Simulation summary

rev-vdW-DF2 gives N* adlayer on Al/Cu-terminated θ-CuAl2(101) (1.41 nm² cell) (remark: not checked against measurements; the surface itself rearranges) an E_form per adsorbate (mean, 0.7 nm⁻², N2(g) reference) of -1.28 eV, an E_form per adsorbate (mean, 4.3 nm⁻², N2(g) reference) of -1.17 eV and an E_form per adsorbate (mean, 6.4 nm⁻², N2(g) reference) of -1.09 eV. optB88-vdW//rev-vdW-DF2 predicts that C2H5 adlayer on Al-terminated NiAl(100) (1.0 nm² cell) (remark: not checked against measurements) has a mean formation energy per adsorbate at 1.0 per nm², against CH4(g) and H2(g) of 0.35 eV, a mean formation energy per adsorbate at 3.0 per nm², against CH4(g) and H2(g) of 0.36 eV, a mean formation energy per adsorbate at 4.0 per nm², against CH4(g) and H2(g) of 0.36 eV, a mean formation energy per adsorbate at 5.0 per nm², against CH4(g) and H2(g) of 0.43 eV, a mean formation energy per adsorbate at 6.0 per nm², against CH4(g) and H2(g) of 0.53 eV and a mean formation energy per adsorbate at 7.0 per nm², against CH4(g) and H2(g) of 0.67 eV. rev-vdW-DF2 predicts that an adlayer of atomic O on Al-terminated D023-ZrAl3(110) (1.47 nm² cell) (remark: not checked against measurements) has an E_form per adsorbate (mean, 0.7 nm⁻², O2(g) reference) of -4.30 eV. rev-vdW-DF2 gives the atomic-H-covered Al/Cu-terminated η2-CuAl(001) surface (axes b < c < a) (1.23 nm² cell) (remark: not checked against measurements; lies above a mixture of thinner and denser layers in rev-vdW-DF2) an E_form per adsorbate (mean, 10.6 nm⁻², H2(g) reference) of 0.01 eV. optB88-vdW//rev-vdW-DF2 predicts that SiF(ads) on Ti5Si3(0001), mixed Si–Ti termination (1.44 nm² cell) (remark: not checked against measurements; the program warned about an electronic state) has a ΔEf per adsorbate at θ = 0.7 nm⁻² (ref. HF(g), SiH4(g), H2(g)) of -1.79 eV, a ΔEf per adsorbate at θ = 4.2 nm⁻² (ref. HF(g), SiH4(g), H2(g)) of -1.93 eV, a ΔEf per adsorbate at θ = 5.6 nm⁻² (ref. HF(g), SiH4(g), H2(g)) of -1.84 eV, a ΔEf per adsorbate at θ = 6.3 nm⁻² (ref. HF(g), SiH4(g), H2(g)) of -1.79 eV and a ΔEf per adsorbate at θ = 8.3 nm⁻² (ref. HF(g), SiH4(g), H2(g)) of -1.57 eV. rev-vdW-DF2 gives C2H5 adlayer on Al-terminated Ni2Al3(10-11) (1.21 nm² cell) (remark: not checked against measurements) a mean formation energy per adsorbate at 0.8 per nm², against CH4(g) and H2(g) of 0.47 eV, a mean formation energy per adsorbate at 2.5 per nm², against CH4(g) and H2(g) of 0.52 eV, a mean formation energy per adsorbate at 3.3 per nm², against CH4(g) and H2(g) of 0.52 eV, a mean formation energy per adsorbate at 4.1 per nm², against CH4(g) and H2(g) of 0.54 eV, a mean formation energy per adsorbate at 5.0 per nm², against CH4(g) and H2(g) of 0.65 eV and a mean formation energy per adsorbate at 5.8 per nm², against CH4(g) and H2(g) of 0.75 eV. rev-vdW-DF2 predicts that an adlayer of RhCp on Rh(100) (1.82 nm² cell) (remark: not checked against measurements; lies above a mixture of thinner and denser layers in rev-vdW-DF2) has a mean energy of formation per adsorbate from Rh(s), CH4(g) and H2(g) at 2.2 per nm² of 4.51 eV.